crystal  case  theory  remark  TS energy relative to separated reactants [eV]  TS energy on the inhibited surface relative to that on the uninhibited surface, each at its best site [eV]
bare W(110)  reaction HfCp(NMe2)3 → C11H22HfN3* + H* (by C-H scission; HfCp(NMe2)3 = (cyclopentadienyl)tris(dimethylamido)hafnium) at a full inhibitor layer of aniline (bound by aniline → C6H6N* + ½ H2; 2.7 per nm²), less one molecule per cell,, 1.48 nm² cell  optB88-vdW//r2SCAN+rVV10  not checked against measurements; an unconfirmed saddle  -0.75  1.77